First-principles data

We ran PBE+D3(BJ) on Se_Sn[0] (site 1 of 2) in SnSSe (space group P3m1, No. 156) (cell size N_atoms = 24) and found that its average outward movement of the atoms coordinating the defect site is -0.020 Å and its largest host-atom relaxation distance is 0.038 Å. We ran DFT-r2SCAN on a neutral Ca vacancy in Li2CaSiO4 (space group I-42m) (32-atom cell) and found that its average outward movement of the atoms coordinating the defect site is 0.122 Å and its largest host-atom relaxation distance is 0.142 Å. We ran r2SCAN+rVV10 on Sb_Sc[0] in ScGe₂SbTe₅ (space group P3m1, No. 156) (cell size N_atoms = 36) and found that its average outward movement of the atoms coordinating the defect site is 0.097 Å and its largest host-atom relaxation distance is 0.283 Å. When V_O[0] (next to 2 Ti) in HfTiO₄ (hafnium titanate) (space group Pmc2₁, No. 26) (cell size N_atoms = 24) is calculated with DFT-PBEsol, the average outward movement of the atoms coordinating the defect site is -0.025 Å and the largest host-atom relaxation distance is 0.155 Å. We ran DFT-PBEsol on V_Sb[0] in ScPdSb (space group Imm2, No. 44) (+0.75% biaxial strain in the (110) plane of the ordered structure, 24-atom supercell) and found that its average outward movement of the atoms coordinating the defect site is 0.065 Å and its largest host-atom relaxation distance is 0.080 Å. When S_Se[0] (site 1 of 2) in W₂S₃Se (space group P3m1, No. 156) (cell size N_atoms = 36) is calculated with PBE+D3(BJ), the average outward movement of the atoms coordinating the defect site is -0.030 Å and the largest host-atom relaxation distance is 0.031 Å. We ran DFT-PBE on V_Si[0] (site 1 of 2) in TaSiC₂ (space group P3m1, No. 156) (cell size N_atoms = 32) and found that its average outward movement of the atoms coordinating the defect site is 0.218 Å and its largest host-atom relaxation distance is 0.265 Å. When V_F[0] in B1 rubidium fluoride (cell size N_atoms = 32) is calculated with DFT-PBE, the average outward movement of the atoms coordinating the defect site is 0.094 Å and the largest host-atom relaxation distance is 0.094 Å. When V_Ti[0] in antiferrodistortive strontium titanium trioxide (cell size N_atoms = 40) is calculated with DFT-PBEsol, the average outward movement of the atoms coordinating the defect site is 0.092 Å and the largest host-atom relaxation distance is 0.164 Å. We ran DFT-PBE on V_C[0] in 3C-carborundum (space group F4̄3m, No. 216) (cell size N_atoms = 54) and found that its average outward movement of the atoms coordinating the defect site is 0.021 Å and its largest host-atom relaxation distance is 0.021 Å. When Sb_Ga[0] (site 3 of 6) in Ga₆AlAs₆Sb (space group P1, No. 1) (cell size N_atoms = 28) is calculated with DFT-PBEsol, the average outward movement of the atoms coordinating the defect site is 0.247 Å and the largest host-atom relaxation distance is 0.474 Å. When V_N[0] (next to 2 In, 3 Sc and 1 Y) in YSc₂InN₄ (space group C2/m, No. 12) (cell size N_atoms = 32) is calculated with DFT-PBE, the average outward movement of the atoms coordinating the defect site is 0.062 Å and the largest host-atom relaxation distance is 0.164 Å. We ran DFT-PBEsol on V_Ga[0] (site 1 of 2) in InGa₂AlO₆ (space group Cm, No. 8) (cell size N_atoms = 30) and found that its average outward movement of the atoms coordinating the defect site is 0.202 Å and its largest host-atom relaxation distance is 0.487 Å. We ran DFT (LDA) on V_F[0] (next to 1 Sn) in Tl₄GeSnF₁₂ (space group P3̄m1, No. 164) (cell size N_atoms = 36) and found that its average outward movement of the atoms coordinating the defect site is -0.101 Å and its largest host-atom relaxation distance is 0.374 Å. When V_Ta[0] in TaC (tantalum(IV) carbide) (space group P6₃/mmc, No. 194) (cell size N_atoms = 32) is calculated with DFT-PBE, the average outward movement of the atoms coordinating the defect site is 0.051 Å and the largest host-atom relaxation distance is 0.109 Å. When V_Se[0] (next to 2 Mg and 2 Zn) in MgZn₄Se₃Te₂ (space group Cm, No. 8) (cell size N_atoms = 30) is calculated with DFT-r2SCAN, the average outward movement of the atoms coordinating the defect site is -0.320 Å and the largest host-atom relaxation distance is 0.932 Å. We ran DFT-PBEsol on As_Ag[0] in SrAgNiAs₂ (space group I4̄m2, No. 119) (biaxially strained by +2% in the (001) plane, cell of 25 atoms) and found that its average outward movement of the atoms coordinating the defect site is 0.037 Å and its largest host-atom relaxation distance is 0.479 Å. We ran DFT-PBE on Fe_Co[0] in Fe₇Co (space group Im3̄m, No. 229) (cell size N_atoms = 32) and found that its average outward movement of the atoms coordinating the defect site is 0.007 Å and its largest host-atom relaxation distance is 0.007 Å. When As_Ga[0] (site 2 of 4) in In₃Ga₄P₅As₂ (space group Cm, No. 8) (cell size N_atoms = 28) is calculated with DFT-r2SCAN, the average outward movement of the atoms coordinating the defect site is 0.125 Å and the largest host-atom relaxation distance is 0.181 Å. We ran rev-vdW-DF2 on W_Te[0] (next to 3 Cr) in WCrTe₄ (space group P6̄m2, No. 187) (cell size N_atoms = 24) and found that its average outward movement of the atoms coordinating the defect site is 0.072 Å and its largest host-atom relaxation distance is 0.144 Å. We ran DFT (LDA) on V_Pb[0] (next to 5 Se and 1 Te) in Sn₂Pb₃Se₄Te (space group I4mm, No. 107) (cell size N_atoms = 30) and found that its average outward movement of the atoms coordinating the defect site is 0.022 Å and its largest host-atom relaxation distance is 0.259 Å. We ran PBE+D3(BJ) on V_Se[0] (next to 2 Mo and 1 Ta) in TaWMo₂Se₈ (space group Pmm2, No. 25) (cell size N_atoms = 24) and found that its average outward movement of the atoms coordinating the defect site is -0.110 Å and its largest host-atom relaxation distance is 0.157 Å. We ran DFT-PBEsol on V_N[0] (site 2 of 4) in Sc₅Al₂N₇ (space group C2/m, No. 12) (cell size N_atoms = 42) and found that its average outward movement of the atoms coordinating the defect site is 0.074 Å and its largest host-atom relaxation distance is 0.107 Å. When V_As[0] in CuAu-type InGaAs₂ (cell size N_atoms = 32) is calculated with DFT-PBE, the average outward movement of the atoms coordinating the defect site is -0.122 Å and the largest host-atom relaxation distance is 0.566 Å.